Calculated properties

According to vdW-DF, AsCl3 (space group R-3) (at 1.5 GPa) has a volume of 29 A^3/atom.
According to TASK, SrPbZn2Cl8 (space group I-4, No. 82) (remark: doubtful) has an electron band mass of 1.11 mₑ.
According to PET-OMat-S (machine-learned potential), TiMoCo6 (space group Fm-3m) (remark: without LO-TO splitting) has a highest Γ-point phonon frequency of 288 1/cm.
At the rVV10 level, C8H19AlCl2N2 (space group P21, No. 4) shows a formation energy of -0.4 eV atom⁻¹.
According to DFT-PBEsol, Rh4Pt (space group R-3m, No. 166) has a density of 14.59 g/cm³, a mean distance to the closest neighbouring atom of 2.661 Å, a unit-cell edge length a of 2.692 Å, a cell length c of 33.01 Å and an average distance from the Pt site to its 12 nearest neighbors of 2.720 Å.
According to DFT-r2SCAN, Pb4Zn3Se7 (space group R3m, No. 160) (remark: doubtful: it includes the strain energy of another functional's geometry) has a formation energy of -0.6 eV atom⁻¹.
At the DFT-HSE06 level, Ag5Se2Cl (space group C2/m, No. 12) ((001) in-plane biaxial strain of +0.8%) shows a unit-cell edge length a of 7.082 Å, a b-axis length of 7.224 Å, a cell length c of 7.970 Å, a density of 6.672 g/cm³, a mean distance to the closest neighbouring atom of 2.621 Å and a min. Ag–1NN distance of 2.538 Å.
At the r2SCAN+D3(BJ) level, ordered MoPtS2.5Te1.5 (space group P3m1, No. 156) shows a mean density of states in a window of roughly ±0.4 eV centred on EF of 0.424 states/eV per atom.
At the optB88-vdW level, Ca3Nb2O8 (space group R-3m, No. 166) shows a calculated band gap of 4.3 eV.
At the optB88-vdW level, Cu3Rh (space group P63/mmc) shows a mean density of states in a window of roughly ±0.2 eV centred on EF of 0.804 states/eV per atom.
At the HSE06+D3 level, C9H9NO2 (space group P-1, No. 2) ((001) in-plane biaxial strain of +2.4%) shows a calculated lowest direct bandgap of 4.155 eV, a strain energy Es of 0.304 meV per atom and an average in-plane stress (tensile positive) of 0.461 GPa.
At the SevenNet-l3i5 (machine-learned potential) level, Eu2PtCuAl4 (space group Amm2, No. 38) (remark: without LO-TO splitting) shows a highest Γ-point phonon frequency of 298 1/cm.
According to PET-MAD-S 1.6 (machine-learned potential), Sn4Ge2Se3Te3 (space group P2/m, No. 10) has a volume of 28 A^3/atom.
According to DFT-PBEsol, HfFe4Pt (space group F-43m) (spins tetrahedral) has a mean density of states in a window of roughly ±0.2 eV centred on EF of 1.628 states/eV per atom, a maximum local spin moment of 1.566 μ_B and a total energy with respect to the ferromagnetically initialised state of 186.1 meV per Fe atom.
According to PET-OMat-S (machine-learned potential), MnPt3Ni12 (space group P4/mmm, No. 123) has a modulus of rigidity (Hill average) of 86.96 GPa, a modulus of elasticity (Hill average) of 227.0 GPa, an elastic stiffness coefficient c11 of 268.0 GPa, an elastic stiffness coefficient c12 of 159.2 GPa, an elastic stiffness coefficient c13 of 157.2 GPa and an elastic stiffness coefficient c33 of 265.1 GPa.
At the DFT-HSE06 level, ordered Ba0.5Sr0.5Bi2O6 (space group C2/m, No. 12) ((001) in-plane biaxial strain of -1.6%) shows a calculated lowest direct bandgap of 2.787 eV.